Simulation summary

Calculations on Sc₄Ni₃Pt (space group No. 166) with r2SCAN yield a plasma frequency of 5.73 eV, a rms Fermi velocity of 5.54 ×10⁵ m/s, a resistivity times mean free path of 8.65 ×10⁻¹⁶ Ω m², a lowest plasma frequency of 5.68 eV, a highest plasma frequency of 5.83 eV and a resistivity times mean free path along best axis of 8.48 ×10⁻¹⁶ Ω m². Calculations on YMgPd (space group No. 189) with r2SCAN yield a plasma frequency of 3.31 eV, a rms Fermi velocity of 3.21 ×10⁵ m/s, a resistivity times mean free path of 16.9 ×10⁻¹⁶ Ω m², a lowest plasma frequency of 2.72 eV, a highest plasma frequency of 4.24 eV and a resistivity times mean free path along best axis of 10.1 ×10⁻¹⁶ Ω m². Calculations on ScNiPtSn (space group No. 216) with r2SCAN yield a plasma frequency of 4.67 eV, a rms Fermi velocity of 5.06 ×10⁵ m/s and a resistivity times mean free path of 11.9 ×10⁻¹⁶ Ω m². Calculations on BaLaNi₄Si₂ (space group No. 187) with r2SCAN yield a plasma frequency of 5.00 eV, a rms Fermi velocity of 5.32 ×10⁵ m/s, a resistivity times mean free path of 11.3 ×10⁻¹⁶ Ω m², a lowest plasma frequency of 1.81 eV, a highest plasma frequency of 5.99 eV and a resistivity times mean free path along best axis of 7.95 ×10⁻¹⁶ Ω m². With r2SCAN, we obtain for CaAu₃Sn (space group No. 129) a plasma frequency of 4.39 eV, a rms Fermi velocity of 6.34 ×10⁵ m/s, a resistivity times mean free path of 17.6 ×10⁻¹⁶ Ω m², a lowest plasma frequency of 4.14 eV, a highest plasma frequency of 4.84 eV and a resistivity times mean free path along best axis of 14.4 ×10⁻¹⁶ Ω m². With r2SCAN, we obtain for Zr₃NiPd₃As₄ (space group No. 6) a plasma frequency of 1.11 eV, a rms Fermi velocity of 2.88 ×10⁵ m/s, a resistivity times mean free path of 120 ×10⁻¹⁶ Ω m², a lowest plasma frequency of 0.97 eV, a highest plasma frequency of 1.20 eV and a resistivity times mean free path along best axis of 103 ×10⁻¹⁶ Ω m². With r2SCAN, we obtain for CoInSn₄ (space group No. 15) a plasma frequency of 3.83 eV, a rms Fermi velocity of 5.65 ×10⁵ m/s, a resistivity times mean free path of 20.7 ×10⁻¹⁶ Ω m², a lowest plasma frequency of 3.54 eV, a highest plasma frequency of 4.26 eV and a resistivity times mean free path along best axis of 17.3 ×10⁻¹⁶ Ω m². With r2SCAN, we obtain for CaMgAg (space group P-62m) a plasma frequency of 4.69 eV, a rms Fermi velocity of 6.45 ×10⁵ m/s, a resistivity times mean free path of 15.3 ×10⁻¹⁶ Ω m², a lowest plasma frequency of 4.51 eV, a highest plasma frequency of 5.05 eV and a resistivity times mean free path along best axis of 13.6 ×10⁻¹⁶ Ω m². With r2SCAN, we obtain for Ta₄GeB₂As (space group No. 187) a plasma frequency of 3.79 eV, a rms Fermi velocity of 4.40 ×10⁵ m/s, a resistivity times mean free path of 17.3 ×10⁻¹⁶ Ω m², a lowest plasma frequency of 2.93 eV, a highest plasma frequency of 5.10 eV and a resistivity times mean free path along best axis of 10.4 ×10⁻¹⁶ Ω m². With r2SCAN, we obtain for Cu5Al (space group Amm2) a plasma frequency of 6.75 eV, a rms Fermi velocity of 8.97 ×10⁵ m/s, a resistivity times mean free path of 10.4 ×10⁻¹⁶ Ω m², a lowest plasma frequency of 5.76 eV, a highest plasma frequency of 7.80 eV and a resistivity times mean free path along best axis of 7.84 ×10⁻¹⁶ Ω m². With r²SCAN+U, we obtain for Cu₂AsO₄ (space group No. 141) a plasma frequency of 1.97 eV, a rms Fermi velocity of 2.01 ×10⁵ m/s, a resistivity times mean free path of 27.1 ×10⁻¹⁶ Ω m², a lowest plasma frequency of 0.39 eV, a highest plasma frequency of 2.40 eV and a resistivity times mean free path along best axis of 18.4 ×10⁻¹⁶ Ω m². Calculations on MoRu₃ (space group No. 59) with r2SCAN yield a plasma frequency of 5.80 eV, a rms Fermi velocity of 4.26 ×10⁵ m/s, a resistivity times mean free path of 6.80 ×10⁻¹⁶ Ω m², a lowest plasma frequency of 4.90 eV, a highest plasma frequency of 6.98 eV and a resistivity times mean free path along best axis of 4.62 ×10⁻¹⁶ Ω m².